r²SCAN run on BaAg2Ge3 (space group P6/mmm, hexagonal) finished: ρ_calc = 7.071 g/cm³, mean nearest-neighbour distance = 2.887 Å, a-axis lattice constant = 5.960 Å, cell parameter along the c axis = 4.358 Å, average distance from the Ge site to its 8 nearest neighbors = 2.878 Å
r²SCAN+D3(BJ) run on MgGa2SnO6 (space group R3, rhombohedral) finished: minimum optical phonon frequency ω_min at the Γ point (imaginary modes negative) = 164.7 cm-1, mean electronic dielectric constant ε_∞ = 3.836, mean long-wavelength refractive index = 1.959, optical birefringence (extraordinary minus ordinary) = -0.034
r²SCAN run on PtAl4Sn (space group P4/mmm), on the lattice of PtAl4Ge finished: mean nearest-neighbour distance = 2.533 Å, average distance from the Sn site to its 8 nearest neighbors = 2.680 Å
PET-OMat-S+D3(BJ) (machine-learned potential) run on ordered KLiMg0.5Zn0.5Te2 (space group Cm, monoclinic) finished: formation energy per atom = -0.9 eV per atom